First-principles data

1. PtTe (R-3m, no. 166), calculated at 300 K: r2SCAN+rVV10 (remark: metallic, and in good metals electrons carry most of the heat; the lattice part leaves out scattering by electrons, so may be too high) r²SCAN Wiedemann-Franz electronic thermal conductivity κel at 300 K 55 W/m·K, phonon thermal conductivity along the a axis 12 W/m·K, b-direction phonon thermal conductivity kph 12 W/m·K, LTC along the c-axis 3.4 W/m·K
2. Ti2C (Fd-3m), at 300 K: r2SCAN (remark: metallic, and in good metals electrons carry most of the heat; the lattice part leaves out scattering by electrons, so may be too high) electronic thermal conductivity κe at 300 K estimated using the Wiedemann-Franz law 27 W/m·K, κ_lat 49 W/m·K, lattice contribution to thermal conductivity in the isotopically pure limit 53 W/m·K, polycrystalline lattice thermal conductivity (100 nm grain size) 19 W/m·K, thermal diffusivity of the lattice 21 mm²/s, constant-volume heat capacity 2.33 MJ/(m³ K), heat-capacity-weighted relative anharmonic linewidth (% of phonon frequency) 0.46